1. NaTlF2 [C2/c]: r²SCAN+rVV10 magnetic moment per atom 0.00 μB per atom
2. RbSmO2 [R-3m]: PBE bulk modulus B 73 GPa
3. inverse perovskite LiBaH3: HSE06 theoretical smallest valence-to-conduction band separation at the same k-point 3.65 eV
4. NaNbSe2 [P63/mmc]: optB86b-vdW theoretical smallest valence-to-conduction band separation at the same k-point 1.23 eV
5. RbLu2ScO5 [C2/m]: HSE06 theoretical smallest valence-to-conduction band separation at the same k-point 4.92 eV
6. aragonite-type AmBO3: HSE06 theoretical electronic band gap 3.42 eV
7. AlSeI [P2_1/m]: r²SCAN+rVV10 magnetic moment per atom 0.00 μB per atom
8. Na2PtH6 [Fm-3m]: HSE06 theoretical smallest valence-to-conduction band separation at the same k-point 5.45 eV
9. KAlH4 [P4/nbm]: HSE06 magnetic moment per atom 0.00 μB per atom
10. Ba2RuH4 [I4/mmm]: r2SCAN mass density 5.12 g/cm3, energy relative to competing phases 66 meV atom⁻¹, energy of cohesion 3.32 eV atom⁻¹, density of states at the Fermi level 0.03 per eV per atom
11. Ti5O8(SO4)2 [I222]: HSE06 magnetic moment per atom 0.00 μB per atom
12. Zn2TeS [Pmc2_1]: r2SCAN ion-clamped dielectric constant (r²SCAN) 6.64
13. IrTeI [F-43m]: r²SCAN+rVV10 mass density 8.42 g/cm3, energy of cohesion 4.07 eV atom⁻¹
14. MnBr2 [P-1], transition: Curie: r²SCAN+U+rVV10 fit to orders Curie–Weiss temperature Θ_CW from exchange parameters fitted to magnetic orderings -55 K, spin-wave bandwidth from exchange constants fitted to magnetic orderings 18 meV, magnon stiffness by total-energy mapping analysis 18 meV Å² [experimental value: MnBr2 (phase not stated): Curie-Weiss temperature = -2 K (70 to 180 K)]
15. Hg2OBr [C2/c]: r²SCAN+D4 enthalpy of formation -0.46 eV atom⁻¹
16. TlSrTaO4 [P4/nmm]: HSE06 enthalpy of formation -2.53 eV atom⁻¹